Calculations on trigonal Cd5HgZn2Se8 (space group P3m1, No. 156) (ε_[0001] = +1%, uniaxial) with DFT (PBE) yield a strain energy of 0.507 meV/atom and an axial stress under uniaxial loading (tensile positive) of 0.651 GPa.